Calculated properties

the loss of one H atom from adsorbed Ti(NH3)Br2 to the N/Ti-terminated TiN(100) surface, leaving Ti(NH2)Br2* and H* was studied in rev-vdW-DF2, where its transition-state N–H bond length for the bond being broken equals 1.35 Å, its imaginary frequency of the transition state (magnitude, rigid slab) equals 1333 cm^-1, its transition-state net Bader charge of the adsorbate equals 0.08 e and its zero-point energy correction to the forward activation energy equals -0.15 eV.
Within r2SCAN, an O atom (bonded to 3 Ga; 3.88 Å from the defect) at interstitial H (charge -1; as H on metal; nearest metals Ga at 1.6 Å, Ga at 2.2 Å, Ga at 2.5 Å, Ga at 2.6 Å and Ga at 3.2 Å) in am-Ga2O3 (remark: such values missed their lab check; a learned potential made the glass; usually not the lowest form at this charge; includes a lasting rearrangement of the glass) is found to have a nuclear quadrupole coupling constant C_Q of ¹⁷O of 6.29 MHz and a η_Q of 0.08.
SiHI2 adsorbed on Ni/Si-terminated NiSi(010) (axes b < a < c) was studied in rev-vdW-DF2 (remark: this method missed its lab check; a bond is so stretched that an adsorbate may be little more than its pieces; some starts fell apart, so it may be short-lived), where its formation energy taking HI(g), SiH4(g) and H2(g) as reference states equals -2.89 eV.
Within PBEsol, N atoms dispersed at random in the lattice interstices of TiSi2 in Fddd (defect-to-lattice-site ratio 2.9:100) is found to have a r.m.s. atomic displacement √⟨u²⟩ relative to the lattice sites of 0.11 Å, a largest principal strain against the perfect crystal at equal volume (in any cell, uncertain by up to 2 points) of 1.0 %, a mean number of silicon neighbours around an interstitial of 2 and a mean number of titanium neighbours around an interstitial of 1.
electron ionization of gaseous CuCl(NH3) with neutral loss of CuCl to leave NH3⁺ and 2 free electrons was studied in CCSD(T)//ωB97X-D3(BJ) (remark: not checked against measurements), where its thermodynamic energy threshold E_thr at 0 K equals 12.05 eV.
Within r2SCAN+rVV10, Mg single atom on free-standing 1L h-BN with a four-atom vacancy cluster (one N plus three neighbours) terminated by 6 H, one per rim atom (remark: this method missed its lab check) is found to have an adsorption energy at the most stable site, relative to the isolated atom (positive = bound) of 0.19 eV, a transition-state energy relative to the isolated atom, for passage through the sheet of 1.60 eV, a most favourable site energy per Mg atom relative to bulk Mg of 1.62 eV, a ΔE_TS for passing through the sheet (ref. bulk Mg) of 3.42 eV, a most favourable site energy, adatom on the perfect sheet taken as zero of -0.05 eV and an E_TS for penetration vs. adatom on the pristine sheet of 1.75 eV.
A surface In atom (bonded to 5 O; 4.2 Å below the adsorbate-free surface's top heavy atom) beside reacted SiCl4 (split into Cl3Si (on O) and Cl (on Ga)) on OH-terminated amorphous InGaZnO4 (6.9 OH nm⁻²) (coverage 0.86 × 10¹⁴ cm⁻²) was studied in PBEsol ΔSCF on r2SCAN+rVV10 geometries (remark: its lab check passed, but had no case like this; one small patch, and a learned potential made the glass; the surface is metastable, as it has a lower form; its calibration, in a metal, may not carry over; other products may be lower), where its BE(In 3d5/2) relative to E_vac of the surface prior to adsorption (single-line experimental calibration) equals 449.00 eV.
the appearance of H⁺ from gaseous HfH4 under electron impact (co-products: HfH3 + 2 e⁻) was studied in PBE0-D3(BJ)//ωB97X-D3(BJ) (remark: not checked against measurements), where its thermodynamic energy threshold E_thr at 0 K equals 16.87 eV.
Within r2SCAN ΔSCF on r2SCAN+rVV10 geometries, a surface O atom (bonded to H and 2 Al, and to Ti of the adsorbate; donating 2 H bonds to O; level with the adsorbate-free surface's top heavy atom; O-Al 1.89 to 2.00 Å, O-adsorbate Ti 2.12 Å) beside the adsorbed product of the step O-H* + TiCl4 → O-TiCl3* + HCl on hydroxylated α-Al2O3(0001), with 15.3 bridging OH per nm² (coverage 0.73 per nm²) (remark: its lab check passed, but had no case like this; the product may have lower forms) is found to have a BE(O 1s) relative to E_vac of the surface prior to adsorption (single-line experimental calibration) of 536.15 eV, an O 1s chemical shift referenced to the substrate's own O 1s line of 1.91 eV, an initial-state term of ΔE_B(O 1s) relative to the substrate line of 1.63 eV and an O 1s XPS shift due to final-state effects, measured from the substrate's own peak of 0.28 eV.
Within r2SCAN, a Zn atom (bonded to 4 O; 3.23 Å from the defect) at an O vacancy (charge +2; the missing O was bonded to 3 In and 1 Zn; nearest metals Zn at 1.7 Å, In at 2.6 Å, In at 2.7 Å, In at 2.8 Å and Zn at 3.2 Å) in amorphous In-Zn oxide (In:Zn = 1:3) (remark: such values missed their lab check; a learned potential made the glass; includes a lasting rearrangement of the glass) is found to have a zinc-67 quadrupolar coupling C_Q of -17.3 MHz and a η_Q of 0.39.
Within rev-vdW-DF2//r2SCAN+rVV10, the reaction SiH4 → SiH3* + H* (opening one of the surface's Si-Si bonds) on Si(110) at 1 ML H coverage (one H on every top-layer Si) (surface cell area 1.25 nm²) (remark: r2SCAN+rVV10 missed its lab check on barriers) is found to have a surface reaction barrier starting from the adsorbed state of 2.49 eV and an apparent barrier (transition state vs. separated reactants) of 2.34 eV.
Mo-site Ag (Ag_Mo) in Mo2N in I4_1/amd was studied in r2SCAN (remark: not checked against measurements; the host's order may not be its lowest; the perfect host can distort, which makes this less sure; may not be converged with the cell's size), where its dissolution energy of Ag with elemental bulk Ag and Mo as reference states equals 1.40 eV.
Within r2SCAN+rVV10, one N2 molecule on free-standing monolayer h-BN with a six-atom hole (one ring) whose 6 rim atoms each carry one H is found to have a ZPE corr. at the pass-through TS vs. free gas of 0.043 eV.
Within r2SCAN, interstitial F next to a substitutional C impurity (F_i–C_Ge) in diamond-cubic Ge in Fd-3m (expt. lattice, Q = +1) is found to have a net Bader charge of one germanium atom located 1.3 Å from the centre of the defect of 0.77 e, a Ge Bader charge averaged over 2 atoms located 2.5 Å from the center of the defect of 0.34 e, a partial charge q from Bader analysis of one Ge atom 3.3 Å away from the defect center, the lower in signed value of 2 types there of 0.32 e, a Bader charge on a single Ge atom at 3.3 Å from the defect centre, the higher of 2 distinct values there of 0.38 e, a Ge Bader charge averaged over 2 atoms located 3.4 Å from the center of the defect of -0.02 e and a Ge Bader charge averaged over 2 atoms located 3.5 Å from the center of the defect of 0.01 e.
Within r2SCAN+rVV10 on r2SCAN geometries, an extra Cu atom in amorphous La2Hf2O7 (charge +2, Fermi level at mid-gap, mean over cells' lowest sites) (remark: not checked against measurements; a learned potential made the glass) is found to have a dissolution energy relative to bulk Cu of 1.64 eV and a formation energy with μ_Cu set to the energy of an isolated Cu atom of -2.49 eV.
Within RPBE on r2SCAN+rVV10 geometries, one Rh atom on free-standing monolayer 1H-MoTe2 with two Te vacancies, one in each face and as close as they can be (remark: the same calculation in r2SCAN+rVV10 missed its lab check) is found to have an adsorption energy at the most stable site, relative to the isolated atom (positive = bound) of 4.10 eV, a transition-state energy relative to the isolated atom, for passage through the sheet of -3.68 eV, a most favourable site energy, adatom on the perfect sheet taken as zero of -1.59 eV and an E_TS for penetration vs. adatom on the pristine sheet of -1.17 eV.